We ran rev-vdW-DF2//r2SCAN+rVV10 on MoCl5 adsorbed on a full inhibitor layer of aniline (bound by aniline + OH* → C6H6N* + H2O; 2.3 per nm²) on hydroxylated monoclinic ZrO2 (-111) surface with a bridging OH density of 4.5 nm⁻² (in-plane cell area 1.33 nm²) (remark: not checked against measurements) and found that its energy of molecular adsorption, with negative values meaning bound is -1.50 eV. When gaseous RhF2(OH)⁺ (doublet, cation of: difluoro(hydroxo)rhodium) is calculated with ωB97X-D3(BJ) (remark: a ground state's spin is unsure), the zero-point energy EZP is 0.508 eV, the harmonic frequency of the softest vibrational mode is 166 cm⁻¹ and the ω_max (harmonic) is 3615 cm⁻¹. We ran one-shot HSE06 on r2SCAN+rVV10 orbitals and geometries on an isolated slab of 4 cation layers cleaved from bulk brookite TiO2 parallel to (010) (Miller indices referred to a 9.2 × 5.4 × 5.1 Å cell, clean surface) (remark: not checked against measurements; one-shot gaps come out too wide in this compound; the k-mesh can miss a band edge) and found that its electron affinity measured from the bulk EC to the mean of the two surface vacuum levels is 3.82 eV. When polar o-Hf0.5Zr0.5O2 with 6.25% of the cations replaced by Er and 1.56% of the O sites left vacant as compensation ((001) thin film under 0% biaxial strain, one quasirandom Hf15Zr15Er2O63 supercell) is calculated with r2SCAN+rVV10, the O effective coordination number is 3.4 and the average bond distance of O to its bonded neighbors is 2.140 Å. We ran ωB97X-D3(BJ) on the gas-phase reaction Hf(CH3)2Cp2 + cyclo[NHSiH2NHSiH2] → Hf(NHSiH2NHSiH2(cyclo[CHCHCHCHCH]))(CH3)2Cp (second reactant: a molecular model of a silazane ring of two Si; surface modeled: silicon nitride) (remark: the new group bends back onto the metal, which a surface may not allow; a structure keeps a stray imaginary mode) and found that its entropy of reaction at 298 K and 1 bar is -162.8 J/(mol K) and its vibrational zero-point term in ΔrH is 1.0 kJ mol⁻¹. We ran transition-state theory on HSE06-D3(BJ)//r2SCAN+rVV10 on the reaction GeCl4(g) → GeCl3* + Cl* (dissociative adsorption) at the two atoms of one dimer (bare Ge and bare Ge) on otherwise H-terminated Si(001)-(2×1) (in-plane supercell area 2.36 nm²) (remark: r2SCAN+rVV10 missed its lab check on barriers) and found that its log10 of the reaction rate per free site in s⁻¹ from the gas at 1 Torr and 400 °C is 3.8, its log10 of the reaction rate per free site in s⁻¹ from the gas at 1 Torr and 600 °C is 3.4, its log10 of the reaction rate per free site in s⁻¹ from the gas at 1 Torr and 800 °C is 3.1, its log10 of the reaction rate per free site in s⁻¹ from the gas at 1 Torr and 1000 °C is 3.0, its log10 of the surface reaction rate constant in s⁻¹, starting from the adsorbed state, at 400 °C is 10.8 and its log10 of the surface reaction rate constant in s⁻¹, starting from the adsorbed state, at 600 °C is 11.1. We ran HSE06-D3(BJ)//r2SCAN+rVV10 on the reaction Si-H* + SiH4 → Si-SiH3* + H2 (ligand exchange on a hydrogen-ended surface) on H/Si(100)-(2×1) with one H at each end of every dimer (A_cell = 1.18 nm²) (remark: its k-points omit Γ, so the gap may be too wide) and found that its E_LUMO of the reacted slab vs. vacuum (any gas-phase product removed) is -3.39 eV. When the reaction [C6H13S]* + Mo(CO)6 → [C6H13S]Mo(CO)5* + CO at a full inhibitor layer of hexanethiol (bound by HexSH + OH* → C6H13S* + H2O; 4.5 per nm²), less one molecule per cell, on a-Al2O3 slab with 7.2 surface OH per nm² (1.11 nm² supercell, gas pressure 10 Pa) is calculated with transition-state theory on optB88-vdW//r2SCAN+rVV10 (remark: not checked against measurements; one patch of a glass that a learned potential made; the slab has a lower form; with estimated vibrations), the log10 of the net rate per site in s⁻¹ at 150 °C, for this reaction in the absence of competing ones is -21.1, the log10 of the net rate per site in s⁻¹ at 250 °C, for this reaction in the absence of competing ones is -17.1 and the log10 of the net rate per site in s⁻¹ at 350 °C, for this reaction in the absence of competing ones is -14.4. When a Si dangling bond (backed by three Si) with added H near the interface of HfO2/SiO2 on Si(001) (model 2) (in the silicon, 0.8 Å away from interface 1 with SiO2, top (001) face) is calculated with HSE (remark: one site in one model), the total spin magnetisation in charge state 0 is 0.00 Bohr magnetons. We ran r²SCAN on an O atom (bonded to 4 In; 3.48 Å from the defect) at interstitial H (charge +1; as a hydroxyl; nearest metals In at 2.7 Å, In at 2.8 Å, In at 2.8 Å, Ga at 3.0 Å and In at 3.2 Å) in amorphous InGaO_x (In/Ga = 3/1) (remark: such values missed their lab check; a learned potential made the glass; includes a lasting rearrangement of the glass) and found that its C_Q(¹⁷O) is 2.58 MHz and its quadrupolar asymmetry parameter ηQ is 0.44. When one argon atom captured by a single vacancy in Cu (Fm-3m) is calculated with PBEsol on rescaled r2SCAN geometries (remark: not checked against measurements; the small cell strains the interstitial, raising its energy), the base-10 logarithm of the number of vacancies per host atom needed to bind half of the argon atoms at 100 °C is -60.1, the base-10 logarithm of the number of vacancies per host atom needed to bind half of the argon atoms at 400 °C is -32.9 and the base-10 logarithm of the number of vacancies per host atom needed to bind half of the argon atoms at 800 °C is -20.3. When the reaction [CoCl2]2(g) + 2 SiH2Cl2(g) → Co2Si(s) + SiCl4(g) + 4 HCl(g) is calculated with ωB97M(2) with measured sublimation enthalpies and rev-vdW-DF2's formation energy of the solid (remark: the same calculation in ωB97M-V missed its lab check), the enthalpy of reaction at 298 K is -1.85 eV. When an O atom (neighbours Zn at 1.95 Å (which has 4 O), Zn at 2.15 Å (4 O), In at 2.15 Å (5 O), In at 2.26 Å (5 O); 2.6 Å from the defect) at an O vacancy holding one H (charge +1; as H on metal; the missing O was bonded to 1 In and 3 Zn; nearest metals Zn at 2.0 Å, In at 2.1 Å, Zn at 2.4 Å, Zn at 2.5 Å and Zn at 3.4 Å) in a-InGaZnO (In:Ga:Zn = 3:1:2) is calculated with HSE06 on r2SCAN geometries (remark: such values missed their lab check; a learned potential made the glass), the C_Q(¹⁷O) is 2.92 MHz and the quadrupolar asymmetry parameter ηQ is 0.84. We ran r2SCAN+rVV10 on the reaction [C5H6O2]H* + MoCl5 → [C5H6O2]MoCl4* + HCl at a full inhibitor layer of acetylacetone (enol) (bound by Hacac → C5H7O2* + ½ H2; 2.4 per nm²) on bare Pt(111) (1.67 nm² cell) and found that its Bader atomic charge of the O atom taking part in the reaction, at the transition state is -1.23 e, its Bader atomic charge of the H atom taking part in the reaction, at the transition state is 0.43 e, its Bader atomic charge of the Mo atom taking part in the reaction, at the transition state is 1.91 e and its Bader atomic charge of the Cl atom taking part in the reaction, at the transition state is -0.42 e. We ran r2SCAN+rVV10//rev-vdW-DF2 on the reaction NCCN* → 2 CN* on Ir(211) (remark: the same calculation in rev-vdW-DF2 missed its lab check) and found that its activation energy (Ea) relative to the adsorbed reactant state is 0.50 eV. We ran HSE on Cu replacing Al in AlSb (charge state -2) (remark: its small supercell probably lowers the symmetry) and found that its isotropic on-site force constant of Cu is 5.1 eV/Å². When the LuH + H⁺ + 2e⁻ channel in the electron ionization of gas-phase LuH2 is calculated with r2SCAN-D4//ωB97X-D3(BJ) (remark: not checked against measurements), the thermochemical threshold at 0 K is 16.19 eV. When an O atom (neighbours In at 2.12 Å (which has 6 O), In at 2.19 Å (6 O), In at 2.22 Å (6 O), In at 2.30 Å (6 O); 2.67 Å from the defect) at interstitial H (charge -1; as H on metal; nearest metals In at 1.8 Å, In at 2.0 Å, In at 2.2 Å, In at 3.0 Å and In at 3.4 Å) in In2O3 in the amorphous state is calculated with LAK on r2SCAN geometries (remark: such values missed their lab check; a learned potential made the glass; usually not the lowest form at this charge; includes a lasting rearrangement of the glass), the C_Q(¹⁷O) is 2.39 MHz and the quadrupolar asymmetry parameter ηQ is 0.62. When the band of the rock of CH3 bonded to N (the 2nd highest in wavenumber of 3 such; one mode per cell) at the reacting site after the step O-Hf(C5H5)(NMe2)2* → O-HfH(C5H5)(NMe2)* + MeN=CH2 (earlier: HfCp(NMe2)3 binds at O-H and loses NMe2 as HNMe2) on α-cristobalite SiO2(101) surface with 4.9 single silanol groups per nm² (1.6 nm² per periodic cell) is calculated with r2SCAN+rVV10 (remark: such values missed their lab check in r2SCAN+rVV10; the product may have lower forms), the harmonic frequency is 1147 cm⁻¹ and the harmonic frequency ω of the deuterated analog (D for H) is 924 cm⁻¹. We ran scalar-relativistic r2SCAN on an isolated pair of neutral Te and Ba atoms (lowest electronic state found, classical scattering by the repulsive part of the potential, Ba striking Te at rest, by laboratory energy) (remark: not checked against measurements) and found that its nuclear stopping cross section at 208 eV is 676 eV Å², its nuclear stopping cross section at 623 eV is 1240 eV Å², its nuclear stopping cross section at 2076 eV is 2260 eV Å² and its nuclear stopping cross section at 6229 eV is 3570 eV Å². When the O atom (of those within 4 Å) whose 1s level changes most at an O vacancy (charge +2) in a-InGaZnO (In:Ga:Zn = 1:2:1) is calculated with HSE06 ΔSCF on r2SCAN geometries (remark: not checked against measurements; a learned potential made the glass; without the cell's charged background, about 0.2 eV higher per unit of positive charge; some sites include a lasting rearrangement of the glass), the mean O 1s binding energy of 16 sites minus that of all O atoms in the defect-free film is 0.36 eV, the lowest O 1s core-level shift among 16 sites, relative to the mean O 1s binding energy of the defect-free film is -0.51 eV and the XPS binding-energy shift of O 1s from the oxygen average in the defect-free film (highest value among 16 sites) is 0.99 eV. When NbCl4* → NbCl3* + Cl* on the Si-terminated NbSi2(10-12) surface is calculated with rev-vdW-DF2 (remark: the saddle is mainly another motion than the bond's breaking), the Nb-Cl bond length in the transition state (breaking bond) is 3.67 Å, the abs(ν_imag) at the TS, rigid slab is 62 cm⁻¹, the q_Bader(ads) at the TS is -1.22 e and the zero-point energy correction to the forward activation energy is -0.01 eV. We ran HSE06 on r2SCAN geometries on a Ga atom (bonded to 4 O at 1.84 to 1.88 Å) in a-InGaZnO (In:Ga:Zn = 5:1:6) (defect-free, melt-quenched sample 4) (remark: such values missed their lab check; a learned potential made the glass) and found that its ⁷¹Ga quadrupolar coupling constant C_Q is -13.0 MHz. We ran a mean-field microkinetic model on RPBE//rev-vdW-DF2 (worse than guessing on published processes) on thermal ALD of PtSi on Si-terminated PtSi(011) (axes b < a < c) from Pt(CH3)2(cod), then SiH3CH3 (doses: 10 Pa for 2 s then 100 Pa for 10 s, with 5 s purges, cod: 1,5-cyclooctadiene) (remark: this model missed its lab check; growth from the precursor alone may be false; the model has no sink for the precursor's carbon, so any that stays limits growth; saturation is unsure, as dense layers rebuild the surface; no growth of PtSi, with solid SiC favoured; that may be false, as this functional puts deposition too far uphill) and found that its net Pt atom uptake per ALD cycle at 100 °C is 0.00 atoms/nm² and its net Si atom uptake per ALD cycle at 100 °C is 0.00 atoms/nm². When an In atom (neighbours O at 2.07, 2.12, 2.20, 2.25, 2.39 and 2.57 Å; nearest metal Zn at 3.11 Å; 3.91 Å from the defect) at an O vacancy holding two H (charge +1; as two H on metals; the missing O was bonded to 2 In and 2 Zn; nearest metals Zn at 2.0 Å, In at 2.0 Å, Zn at 2.2 Å, In at 2.9 Å and Ga at 3.0 Å) in a-InGaZnO (In:Ga:Zn = 1:1:4) is calculated with r²SCAN (remark: a learned potential made the glass; the structure isn't a minimum in HSE06; this method's Ga and In couplings were 30 to 70% too small in two measured radicals; the isotropic part lacks core polarization; this form is never the stable one in HSE06), the isotropic ¹¹⁵In HFCC is -42.0 MHz, the ¹¹⁵In hyperfine interaction along the principal axis of weakest coupling is -40.7 MHz, the ¹¹⁵In A-tensor principal value (middle by absolute value) is -42.2 MHz and the ¹¹⁵In A-tensor principal value (largest by absolute value) is -43.0 MHz. We ran r2SCAN+rVV10 on Hf0.5Zr0.5O2:Ce (Pca2₁, Ce on 6.25% of cation sites) (lattice-matched to the polar phase's (111) plane under -1% biaxial strain, own minimum-energy orientation, cation disorder from a single Hf15Zr15Ce2O64 SQS) and found that its average QTAIM atomic charge of Ce is 2.41 e, its average QTAIM atomic charge of Hf is 2.73 e, its average QTAIM atomic charge of Zr is 2.69 e and its average QTAIM atomic charge of O is -1.34 e. We ran r²SCAN on C replacing N in beta-Si3N4 (charge +1, on the N site with 3 Si at 1.73 Å, atom: C with 1 N at 1.73 Å and 3 Si at 1.90 Å, part of the defect) and found that its ground-state Bader charge of C is -1.79 e. We ran GGA-PBEsol on chlorine atoms randomly occupying ruthenium lattice sites in RuAl (Pm-3m) (c = 11.8/100 per lattice site, or 24% relative to Ru sites only) (remark: the lattice partly rebuilt itself on relaxing) and found that its root-mean-square displacement of atoms from their ideal lattice positions is 0.37 Å and its largest principal strain against the perfect crystal at equal volume (in any cell, uncertain by up to 2 points) is 1.3 %. When the step along the [0-11] direction, of the type produced by an offcut toward (100), on the (211)-oriented surface of Mo (Im-3m) (no reconstruction, monolayer-high, from the (833) vicinal surface with 9.9 Å wide terraces) is calculated with LDA on rescaled PBEsol geometries (remark: the same calculation in r2SCAN+rVV10 missed its lab check; depends on the convention for the terraces' area, here their perpendicular projection), the energy to form one repeat length of step edge is 475 meV and the step formation energy β per unit length is 107.9 meV/Å. When the gas-phase protolysis Co(acac)2 + N2H4 → Co(NH2NH)(acac) + Hacac (Hacac: acetylacetone (enol), acac: acetylacetonate) is calculated with collision-limit rate theory on r2SCAN-D4//ωB97X-D3(BJ) (remark: the same calculation in ωB97M-V missed its lab check on rates; no saddle was found, and the real rate may be far lower; a ground state's spin is unsure), the upper bound on log10(k∞/cm³ molecule⁻¹ s⁻¹) at 100 °C is -25.2, the upper bound on log10(k∞/cm³ molecule⁻¹ s⁻¹) at 200 °C is -21.3, the upper bound on log10(k∞/cm³ molecule⁻¹ s⁻¹) at 300 °C is -18.7 and the upper bound on log10(k∞/cm³ molecule⁻¹ s⁻¹) at 400 °C is -17.0. We ran scalar-relativistic PBE0 on an isolated neutral Mg–Ba atom pair (pair energy minus the sum of the isolated-atom energies, lowest state found) (remark: not checked against measurements) and found that its E_int at R = 1.8 Å is 10.01 eV, its E_int at R = 2 Å is 5.690 eV, its E_int at R = 2.2 Å is 3.364 eV, its E_int at R = 2.4 Å is 2.049 eV, its E_int at R = 2.6 Å is 1.313 eV and its E_int at R = 2.8 Å is 0.850 eV. When the gas-phase abstraction Ru(dmbd)(CO)3 + OH → Ru(CH3C(CH2)C(CH2)CH2)(CO)3 + H2O (dmbd: 2,3-dimethylbutadiene) is calculated with transition-state theory with Eckart tunneling on PBE0-D3(BJ)//ωB97X-D3(BJ) (remark: not checked against measurements), the log₁₀[k∞(100 °C)/(cm³ molec⁻¹ s⁻¹)] is -11.0, the log₁₀[k∞(200 °C)/(cm³ molec⁻¹ s⁻¹)] is -11.4, the log₁₀[k∞(300 °C)/(cm³ molec⁻¹ s⁻¹)] is -11.6 and the log₁₀[k∞(400 °C)/(cm³ molec⁻¹ s⁻¹)] is -11.8.